Calculated properties

Calculations on Ni₃Sn (Pmmn) (r²SCAN geometry, a < c < b setting) with HSE06 + Boltzmann transport with a constant mean free path (remark: the same calculation in r2SCAN missed its lab check; the mean Hall coefficient's sign depends on the scattering that is assumed) yield an ordinary low-field Hall coefficient R_H for B ∥ a at 295 K (negative for electrons) of 0.015 ×10⁻¹⁰ m³/C, an ordinary low-field Hall coefficient R_H for B ∥ b at 295 K (negative for electrons) of -1.49 ×10⁻¹⁰ m³/C, an ordinary weak-field Hall coefficient at 295 K with the field along the c axis (negative for electron-like carriers) of 0.434 ×10⁻¹⁰ m³/C and an orientation-averaged normal Hall coefficient at 295 K (low field, negative for n-type conduction) of -0.346 ×10⁻¹⁰ m³/C. With r2SCAN + Boltzmann transport with a constant relaxation time, we obtain for CaCu5-type LaCu5 (P6/mmm) (r2SCAN structure) (remark: this method missed its lab check on Hall coefficients for a constant mean free path; a component's sign depends on the scattering that is assumed; so anisotropic that a polycrystal's value can lie far from the mean) an ordinary low-field Hall coefficient R_H for B ∥ a at 295 K (negative for electrons) of 0.386 ×10⁻¹⁰ m³/C, an ordinary weak-field Hall coefficient at 295 K with the field along the c axis (negative for electron-like carriers) of -9.83 ×10⁻¹⁰ m³/C and an orientation-averaged normal Hall coefficient at 295 K (low field, negative for n-type conduction) of -3.02 ×10⁻¹⁰ m³/C.